First-principles data

Compound & Symmetry & Functional & Result \\
\hline
Au4CuBi4 & I-42m & HSE06 & density of states within about 0.2 eV of the Fermi level 0.415 states/eV per atom \\
FeSi-type ZrSb & - & optB88-vdW & density of states within about 0.2 eV of the Fermi level 0.418 states/eV per atom \\
Sc-Pt-Cu-Al compound ScPtCuAl & F-43m, No. 216 & HSEsol+SOC & density of states within about 0.2 eV of the Fermi level 0.366 states/eV per atom; mean Fermi velocity 6.551 10⁵ m/s \\
sodium copper bromide (Na2CuBr4) & Cmmm, No. 65 & GGA-PBEsol & density of states within about 0.2 eV of the Fermi level 0.580 states/eV per atom; spin polarisation near the Fermi level -89.73 %; largest spin moment on one atom 0.467 μB \\
molybdenum cobalt nickel silicide (MoCo2NiSi5) & Cm, No. 8 & LDA & density of states within about 0.2 eV of the Fermi level 0.144 states/eV per atom \\
Ru-Ir compound Ru7Ir & P4/mmm, No. 123 & vdW-DF-C09 & density of states within about 0.2 eV of the Fermi level 1.568 states/eV per atom; spin polarisation near the Fermi level -2.89 %; largest spin moment on one atom 0.541 μB \\
Rh5Au & P4/mmm & AM05 & density of states within about 0.2 eV of the Fermi level 1.353 states/eV per atom \\
Sc-Fe-Ag compound Sc2FeAg & P4/mmm, No. 123 & HSE12s & density of states within about 0.2 eV of the Fermi level 0.382 states/eV per atom; mean Fermi velocity 6.067 10⁵ m/s \\
barium niobium oxide (Ba2NbO4) & I4/mmm, No. 139 & HSE06 & density of states within about 0.2 eV of the Fermi level 0.263 states/eV per atom \\
zirconium monosilicide (ZrSi) & Cmmm, No. 65 & r2SCAN+rVV10 & density of states within about 0.2 eV of the Fermi level 0.408 states/eV per atom; mean Fermi velocity 4.745 10⁵ m/s \\
HfFeGe & P63/mmc & WC & density of states within about 0.2 eV of the Fermi level 0.852 states/eV per atom; spin polarisation near the Fermi level -5.11 %; largest spin moment on one atom 0.516 μB \\
MoNi2Cu & I4/mmm & r²SCAN & density of states within about 0.2 eV of the Fermi level 1.122 states/eV per atom; mean Fermi velocity 1.964 10⁵ m/s \\